DFT results

## an adatom of Cl on free-standing monolayer WSe2 (2H) under 2% biaxial compression
HSE06 results
remark: such sites, shapes and spins missed their lab check
height of the Cl atom above the sheet's outer atomic plane (charge 0): 2.52 Å
Bader charge of the Cl atom (charge 0): -0.38 e
net spin moment (charge -1): 0.0 μB
distance from the Cl atom to its nearest neighbour, Se (charge -1): 3.14 Å
height of the Cl atom above the sheet's outer atomic plane (charge -1): 2.54 Å
Bader charge of the Cl atom (charge -1): -0.76 e